DFT results

MgCdZnO3 (P3m1), +2% biaxial strain in the (11-20) plane, other dimensions held / DFT-PBEsol / average nearest-neighbor distance 2.187 Å / shortest center-to-vertex distance in the O coordination polyhedron 2.145 Å / first-shell O bond distance (max.) 2.363 Å
InGaO$_{3}$ (R3c, No. 161) / GLLB-SC (remark: doubtful) / hole effective mass (harmonic mean over directions) 1.804 m_0